Simulation summary

We ran DFT-HSE06 on a vanadium dopant on a Cd site in ordered Mg0.5Cd0.5Te (#160) (biaxially strained by +0.75% in the (0001) plane ({111} in cubic notation), 25% replaced by vanadium) (remark: doubtful) and found that its theoretical widest gap near the Fermi level is 1.229 eV. When a neutral Li interstitial in cubic SrF2 (Fm-3m) (24-atom cell, F-rich) is calculated with DFT (LDA) (remark: doubtful: it includes the strain energy of another functional's geometry), the formation energy is 2.18 eV. When SiC(100) (#51) (slab thickness = 6.0 Å) is calculated with DFT-r2SCAN, the density of states within about 0.2 eV of the Fermi level is 0.184 states/eV per atom. When Al2In2GaP5 (Pm) is calculated with DFT-HSE06, the theoretical widest gap near the Fermi level is 2.048 eV and the theoretical gap between filled and empty levels is 2.048 eV. We ran DFT (LDA) on the (111) surface of Nb (Im-3m) (6.7 Å film) and found that its density of states within about 0.2 eV of the Fermi level is 1.068 states/eV per atom. We ran DFT-PBEsol on Cu3RhCo2Al6 (Cmmm) (remark: doubtful) and found that its magnetic moment is 0.03 μB per atom. When orthorhombic Mo2C is calculated with DFT-PBE, the formation energy is -0.19 eV per atom. Experimentally, Mo2C (Pbcn) has a formation enthalpy of -52.3 kJ/mol (orthorhombic, 298 K). We ran DFT (LDA) on Zr2IrAuSn2(11-20) (#160) (slab thickness = 11.3 Å) and found that its work function is 4.49 eV. When MgCdSnGeO6 (#146) is calculated with DFT-r2SCAN, the electron effective mass is 0.26 electron masses. When MgSn2Br6(10-10) (#162) (slab thickness = 18.5 Å) is calculated with DFT-PBEsol, the theoretical band gap is 1.85 eV. When MnFePdNi(110) (#25) (slab thickness = 6.4 Å) is calculated with DFT (LDA), the magnetic moment is 1.91 μB per atom. We ran DFT-r2SCAN on a N_O center (site 1 of 8) in ordered Mg0.5Zn0.5O (#8) (1 out of 16) and found that its net spin moment of the cell is 1 μB and its largest spin moment on one atom is 0.587 μB. We ran DFT-HSE06 on InGaS2Te(010) (#44) (slab thickness = 15.0 Å) and found that its electron affinity is 3.03 eV. We ran PBE+D3(BJ) on a Se_S center in HfSTe (#187) (1 out of 8) and found that its lattice constant a is 3.628 Å, its lattice constant c is 13.03 Å, its mean distance from the doped site to its 3 nearest neighbours is 2.719 Å and its change in volume per atom is 1.090 %. When the (11-20) surface of Ti2C (R-3m) (7.7 Å film) is calculated with DFT-PBE, the density of states within about 0.2 eV of the Fermi level is 1.049 states/eV per atom. We ran PBEsol+D3(BJ) on a N_O center (next to 3 Al and 1 Ga) in β-GaAlO3 (dopant: N, 8.33%) and found that its net spin moment of the cell is 1 μB and its largest spin moment on one atom is 0.555 μB.